Calculations on P4_2/mnm MgF2(110) on a P6_3/mmc MoTe2(0001) substrate, coincidence cell 2 with r²SCAN+rVV10 yield a work of separation (WoS) of 0.269 J/m², a shortest film–substrate distance of 3.13 Å and a dipole-induced potential shift at the interface of -0.160 eV.
Calculations on the interface of In0.75Ga0.25As0.875Sb0.125 with Al0.5Ga0.5As0.5Sb0.5, (001) orientation, at the in-plane lattice constant of In0.375Al0.625As with HSE06 + SOC yield a valence band offset ΔEv (positive if lower in Al0.5Ga0.5As0.5Sb0.5) of 0.0852 eV and a computed band gap of In0.75Ga0.25As0.875Sb0.125 of 0.277 eV.